First-principles data

[r2SCAN+rVV10] OH-terminated amorphous HfO2 (6.7 OH nm⁻²), reaction O-H* + HfI4 → O-HfI3* + HI at a full inhibitor layer of butanethiol (bound by BuSH + OH* → C4H9S* + H2O; 3.3 per nm²), less one molecule per cell,, 1.19 nm² periodic slab model (remark: not checked against measurements; one patch of a glass that a learned potential made; the separated products may be too high): reaction energy (from the separated reactants to the separated products) = -0.51 eV
[r2SCAN+rVV10//rev-vdW-DF2] *CH3NCH → *CH2NCH + *H over Ir(111) (remark: not checked against measurements): reaction energy (each species adsorbed separately) = 0.16 eV
[RPBE//rev-vdW-DF2] surface step Al(Me-amd)(CH3)2* → Al(CH3)2* + Me-amd* on the Al/Sc-terminated Al3Sc(111) surface, Me-amd: N,N'-dimethylacetamidinate (remark: this method puts whole depositions too far uphill): reaction energy (each species adsorbed separately) = -0.03 eV
[rev-vdW-DF2] *CH3CH2C(O)CHCCHC + *O → *CH3CHC(O)CHCCHC + *OH on Ru(0001) (remark: not checked against measurements): reaction energy (each species adsorbed separately) = 0.46 eV
[optB88-vdW//r2SCAN+rVV10] amorphous SiO2 with 4.1 OH per nm², reaction [C2H3O2]* + Hf(OtBu)4 → OtBu* + [C2H3O2]Hf(OtBu)3 (Hf(OtBu)4 = tetrakis(tert-butoxo)hafnium) at a full inhibitor layer of acetic acid (bound by AcOH + OH* → C2H3O2* + H2O; 3.4 per nm²), 1.45 nm² cell (remark: not checked against measurements; one patch of a glass that a learned potential made; the slab has a lower form): reaction energy (from the separated reactants to the adsorbed products) = -1.56 eV, reaction energy (from the separated reactants to the separated products) = -0.18 eV
[HSE06-D3(BJ)//r2SCAN+rVV10] Si(100)(2×1) saturated with one NH2/H pair per dimer (all NH2 on one side of the row), reaction BuSH → SBu* + H* (by S-H scission, opening one of the surface's Si-Si bonds; BuSH = butanethiol), 1.18 nm² periodic slab model (remark: not checked against measurements): reaction energy (from the separated reactants to the adsorbed products) = -0.93 eV
[r2SCAN+rVV10//rev-vdW-DF2] *MoO2I → *MoO2 + *I over Mo(110) (remark: this method puts whole depositions too far uphill; a bond is so stretched that an adsorbate may be little more than its pieces): reaction energy (each species adsorbed separately) = -0.19 eV
[RPBE//r2SCAN+rVV10] hydroxylated monoclinic ZrO2(001) surface with a bridging OH density of 7.5 nm⁻², reaction O-H* + O-Hf(C5H5)(NMe2)2* → (O)2Hf(C5H5)(NMe2)* + HNMe2 (later ligand exchange; following O-H* + HfCp(NMe2)3 → O-Hf(C5H5)(NMe2)2* + HNMe2; the grafted Hf is bonded to two O and one OH of the surface), 1.07 nm² simulation cell (remark: not checked against measurements): reaction energy (to the separated products) = -0.54 eV, reaction energy (to the separated products, at the best site found) = -1.31 eV, reaction energy (to the adsorbed products, before desorption) = -0.12 eV, desorption energy of the gaseous product = -0.42 eV
[rev-vdW-DF2//r2SCAN+rVV10] Cu(111) with 1.1 Cl per nm² on its terrace, etch step *Cu + *Cl → CuCl(g) (the Cu is an adatom, and takes Cl from the terrace), 0.88 nm² cell (remark: not checked against measurements): reaction energy (to the separated products) = 2.32 eV, reaction energy (to the adsorbed products, before desorption) = -0.08 eV, desorption energy of the gaseous product = 2.41 eV
[optB88-vdW//r2SCAN+rVV10] OH-terminated amorphous Ta2O5 (4.7 OH nm⁻²), reaction [C2H5O]* + Hf(NMe2)4 → NMe2* + [C2H5O]Hf(NMe2)3 (Hf(NMe2)4 = tetrakis(dimethylamido)hafnium) at a full inhibitor layer of ethanol (bound by EtOH + OH* → C2H5O* + H2O; 4.7 per nm²), less one molecule per cell,, 1.27 nm² periodic slab model (remark: not checked against measurements; one patch of a glass that a learned potential made; the slab has a lower form): reaction energy (from the separated reactants to the separated products) = -0.14 eV
[rev-vdW-DF2] reaction cyclo[CH2CH2CH2CHCH]* → cyclo[CH2CH2CHCHCH]* + H* on Si-terminated C49-TiSi2(021) (axes a < c < b) (remark: not checked against measurements): reaction energy (each species adsorbed separately) = 0.35 eV
[rev-vdW-DF2] surface reaction Al(CH3)2Br(a) → Al(CH3)Br(a) + CH3(a) over Al-terminated TiAl(110) (γ phase) (remark: this method puts whole depositions too far uphill): reaction energy (each species adsorbed separately) = -0.01 eV
[RPBE//rev-vdW-DF2] Al–amidinate cleavage in adsorbed [MeC(NMe)2]AlCl yielding surface-bound AlCl and MeC(NMe)2 fragments on Al/Ni-terminated NiAl(110), Me-amd: N,N'-dimethylacetamidinate (remark: this method puts whole depositions too far uphill): reaction energy (each species adsorbed separately) = 0.48 eV
[HSE06-D3(BJ)//r2SCAN+rVV10] slab of Ge(111) whose top-layer atoms are each capped with one H, etch step (*Ge)GeF3 + HF(g) → *GeH + GeF4(g) (HF breaking the last Ge-Ge back bond; once the site has reacted with 2 HF), lateral cell size: 1.25 nm² (remark: not checked against measurements; may include the relief of strain in an etched pit; other bonds change too; the product probably lies well above its usual form): reaction energy (from the separated reactants to the separated products) = 1.41 eV
[optB88-vdW//rev-vdW-DF2] AlCl3F(a) → AlCl2F(a) + Cl(a) on RhAl(110)-Al/Rh (remark: this method puts whole depositions too far uphill): reaction energy (each species adsorbed separately) = -0.22 eV
[rev-vdW-DF2//r2SCAN+rVV10] W(110) with a terrace F coverage of 8.0 nm⁻², etch step *WO2 + *F → WO2F(g) (the W is an adatom, and takes F from the terrace), in-plane supercell area: 1.13 nm2 (remark: not checked against measurements): reaction energy (to the adsorbed products, before desorption) = -0.03 eV, reaction energy (to the adsorbed product in its lowest form found) = -0.34 eV